First-principles data

Q: What does DFT (PBEsol) give for the B_C defect (site 1 of 4) in Si₂C in Cm (1 out of 12)?
A: The density of states within about 0.4 eV of the Fermi level is 0.144 states/eV per atom.